Computed values

We ran r2SCAN+rVV10 on the (110) surface of CaCrO4 (space group I41/amd) (5.2 Å film) (remark: doubtful) and found that its surface energy σ is 0.65 J m⁻². When a rhombohedral ordered AlP0.2As0.8(11-20) slab (space group R3m) (thickness t = 8.0 Å) is calculated with PBE+D3 (remark: doubtful: it includes the strain energy of another functional's geometry), the surface energy σ is 0.94 J m⁻². When a hcp Cd(10-10) slab (thickness t = 10.2 Å) is calculated with PBE+D3 (remark: doubtful), the surface energy σ is 0.62 J m⁻². In experiments on Cd (phase not stated), the mean surface energy is 0.67 J/m² (573 K). We ran PBE on the (001) surface of BiSb (space group P2/c) (9.6 Å film) (remark: doubtful: it includes the strain energy of another functional's geometry) and found that its surface energy σ is 0.30 J m⁻². We ran MACE-MPA-0 (machine-learned potential) on a fluorite-type Al2Cu(110) slab (thickness t = 12.2 Å) and found that its surface energy σ is 1.13 J m⁻². We ran PBE on a rhombohedral ordered Ga0.6Al0.4Sb(11-20) slab (space group R3m) (thickness t = 8.8 Å) and found that its surface energy σ is 0.48 J m⁻². When the (100) surface of Co2GeSi (space group P21) (4.5 Å film) is calculated with PBE, the surface energy σ is 1.40 J m⁻². We ran PET-MAD-S 1.6+D3(BJ) (machine-learned potential) on a rhombohedral ordered Ba0.5Ca0.5F2(11-20) slab (space group R-3m) (thickness t = 6.2 Å) and found that its surface energy σ is 0.61 J m⁻². When a tetragonal YPtCd(110) slab (space group I4mm) (thickness t = 5.2 Å) is calculated with PET-OMat-S (machine-learned potential), the surface energy σ is 0.79 J m⁻². We ran PBEsol on an orthorhombic ScVSi2(010) slab (space group Pmc2_1) (thickness t = 15.1 Å) and found that its surface energy σ is 1.99 J m⁻². When the (100) surface of Ni2GaSb (space group Pmn21) (5.5 Å film) is calculated with PBE, the surface energy σ is 1.10 J m⁻². When the (11-20) surface of CoAl2 (space group P-3m1) (5.5 Å film) is calculated with PET-OMat-S (machine-learned potential), the surface energy σ is 1.53 J m⁻².